First-principles data

Formula  Space group  Functional  Calculated band gap [eV]
Al1 Br5 Ge1  #9  HSE06  3.6
Ag1 Li2 Se4 U1  #10  r2SCAN  0.0
Nb1 O4 V1  #20  r²SCAN+U  0.1
sodalite-type tetracalcium trialuminate  -  HSE06  5.6
Y3Ag3HfSe8  R-3m  HSE06  2.1
Ca3 Se8 Y5  #166  r2SCAN  0.0
SrAgZnF6  C2/c  HSE06  2.9
CdMnV2O7  C2  HSE06  2.9